Calculated properties

1. triclinic Bi$_{8}$CuAl$_{7}$(BO$_{3}$)$_{16}$ (P1): DFT-r2SCAN density 4.45 g/cm3, formation energy with respect to competing phases 43 meV atom⁻¹, cohesive energy E$_{c}$ 5.89 eV/atom